Computed values

ALD surface step Si$_2$H$_6$* + I* → SiH$_3$SiH$_2$* + HI* on Mo(110) with 5.3 nm⁻² of preadsorbed I, surface cell area 1.12 nm² by optB88-vdW//rev-vdW-DF2 (remark: not checked against measurements; an adsorbed state may be short-lived; only a state on top of the layer, and a chemisorbed one may have been missed; it may split as it lands; the layer rearranges into a higher form than its reference, and a lower one may exist; an adsorbate has partly split) → energy change of the surface reaction, each species adsorbed on its own 0.07 eV